DFT results

formula & space group & system & experiment & functional & result \\
\hline
GaBNAs & P6̄m2, No. 187 & pressurized to 0.5 GPa & - & HSE06+D3 & unit-cell parameter a 3.264 Å; calculated density 4.333 g/cm^3; mean nearest-neighbour distance 1.885 Å; shortest As nearest-neighbour distance 1.885 Å; longest As–X distance (X = first-shell neighbor) 1.885 Å; relative volume variation -2.809 % \\
P₂Te₃ & C2/m, No. 12 & - & - & r²SCAN+D3(BJ) & unit-cell parameter a 6.759 Å; cell length b 3.894 Å; c lattice constant 10.10 Å; calculated density 5.697 g/cm^3; mean nearest-neighbour distance 2.753 Å; average distance between P and its 6 nearest neighbours 2.791 Å \\
AgAuIn₂ & P4/mmm, No. 123 & pressurized to 10 GPa & - & r²SCAN & unit-cell parameter a 3.612 Å; c lattice constant 5.723 Å; calculated density 11.88 g/cm^3; mean nearest-neighbour distance 2.856 Å; average nearest-neighbor distance at the 8-coordinate Ag site 2.913 Å \\
Al₆PAs₂Sb₃ & P3m1, No. 156 & ε_biax = -0.75% in the (0001) plane & - & r²SCAN & unit-cell parameter a 4.124 Å; c lattice constant 20.66 Å; calculated density 3.863 g/cm^3; mean nearest-neighbour distance 2.500 Å; shortest As nearest-neighbour distance 2.466 Å; longest As–X distance (X = first-shell neighbor) 2.507 Å \\
3R-copper aluminum dioxide & - & ε_[112̄0] = +1.6%, uniaxial & unstrained CuAlO2 (delafossite, R-3m): a = 2.852, c = 16.83 Å (powder X-ray diffraction); unstrained CuAlO2 (rhombohedral, R-3m): density = 5.104 g/cm³ (X-ray) & r²SCAN & unit-cell parameter a 2.849 Å; c lattice constant 16.91 Å; calculated density 5.086 g/cm^3; mean nearest-neighbour distance 1.869 Å; shortest O nearest-neighbour distance 1.860 Å; longest O–X distance (X = first-shell neighbor) 1.918 Å \\
ordered Sr₀.₇₅Ca₀.₂₅Se₂ & P2, No. 3 & ε_[001] = +0.8%, uniaxial & - & HSE06 & unit-cell parameter a 8.754 Å; cell length b 4.687 Å; c lattice constant 9.336 Å; calculated density 4.519 g/cm^3; mean nearest-neighbour distance 2.648 Å; shortest Se nearest-neighbour distance 2.409 Å \\
In2NP & P3m1 & +0.75% biaxial strain in the (0001) plane & - & r²SCAN & unit-cell parameter a 3.881 Å; c lattice constant 12.57 Å; calculated density 5.560 g/cm^3; mean nearest-neighbour distance 2.297 Å; shortest N nearest-neighbour distance 2.152 Å; longest N–X distance (X = first-shell neighbor) 2.303 Å \\
KCu₄S₃ & P4/mmm, No. 123 & - & a = 3.908, c = 9.28 Å (KCu4S3 type, single crystal, X-ray diffraction), density = 4.565 g/cm³ (tetragonal, X-ray density) & r²SCAN & unit-cell parameter a 3.852 Å; c lattice constant 9.321 Å; calculated density 4.676 g/cm^3; mean nearest-neighbour distance 2.442 Å \\